First-principles data

1. InGaZnO4 (amorphous, low density, 5.53 g/cm³), Ga atom (bonded to 4 O; 3.66 Å from the defect) at an O vacancy (charge 0; the missing O was bonded to 2 In and 1 Ga; nearest metals Ga at 1.2 Å, In at 1.8 Å, In at 2.6 Å, Ga at 3.3 Å and Zn at 3.6 Å): HSE06 on r²SCAN geometries (remark: such values missed their lab check; a learned potential made the glass) quadrupole coupling C_Q of ⁷¹Ga 25.3 MHz